{"formula": "Cs3SbTe3", "sg": "#160", "xc": "HSE06", "mean electron effective mass [electron masses]": 0.49}
{"formula": "BaGeP2", "sg": "I-42d", "xc": "r²SCAN+SOC", "mean electron effective mass [electron masses]": 0.36}